Computed values

crystal  space group  system  functional  average outward displacement of the defect's nearest neighbors [Å]  maximum change in position of a host atom [Å]
SiGe5N8  Pm  neutral V_Ge defect (site 1 of 5), 28-atom cell  PBE  0.030  0.220
rutile hafnium oxide  -  neutral V_Hf defect, 24-atom cell  PBEsol  0.214  0.528
CsCl-type cesium iodide  -  neutral V_I defect, 32-atom cell  PBE  0.011  0.034
CdZnS2  R3m  neutral S vacancy (next to 4 Zn), 32-atom cell  PBEsol  -0.063  0.657
InAlSb2  P3m1  neutral Al vacancy, 36-atom cell  PBEsol  -0.377  1.132
LaBiGa2O6  R3  neutral Ga vacancy (site 1 of 2), 30-atom cell  PBE  0.191  0.353
Ti2Pt2AlAs  Pmn21  neutral As-on-Al antisite, 24-atom cell  PBEsol  0.002  0.087
Mg4P2Se  P4/mmm  neutral V_P defect, 28-atom cell  PBE  0.222  0.233